Computed values

(101)-oriented alpha-cristobalite SiO₂ with 4.9 Q3 Si-OH surface sites per nm², band of the O-H stretch of OH bonded to Si (one mode per cell) at the reacting site before the step Sn-O-H* + HfCl4 → Sn-O-HfCl3* + HCl (earlier: SnCl4 binds at O-H and loses Cl as HCl, then H2O replaces the grafted group's Cl with OH, releasing HCl (three times)), lateral cell size 1.6 nm² by GGA-PBEsol (remark: not checked against measurements; rough, from few k-points) → IR band intensity per simulation cell (sum over both field directions parallel to the surface) 170 km/mol
(001)-oriented silicon (2×1 surface, bare apart from the active site), band of the Si-H stretch of SiH bonded to three Si (one mode per cell) at the reacting site after the step SiH2* → SiH* + H* (bridging neighbouring atoms of two dimers in one row (Si and Ge)), lateral cell size 2.4 nm² by rev-vdW-DF2 (remark: not checked against measurements; the product may have lower forms) → IR intensity per cell with the field normal to the surface 10 km/mol
β-Si3N4(0001) with 6.0 NH2 and 6.0 NH per nm², band of the wag of NH2 bonded to Si (mixed with the Si-N stretch of NH2 bonded to Hf and Si; one mode per cell) at the reacting site after the step N-H* + N-Hf(NH2)3* → (N)2Hf(NH2)2* + NH3 (earlier: HfCl4 binds at N-H and loses Cl as HCl, then NH3 replaces the grafted group's Cl with NH2, releasing HCl (three times)), 1.5 nm² cell by r2SCAN+rVV10 (remark: not checked against measurements; the product may have lower forms) → IR intensity per cell with the field normal to the surface 14 km/mol